Task: estimate the r2SCAN+SOC result for WMoC (space group P-3m1).
Answer: volume 12.5 Å³ per atom

Q: What does r2SCAN+rVV10 give for TiNi₅ (space group Cmmm)?
A: The volume is 11.0 Å³ per atom.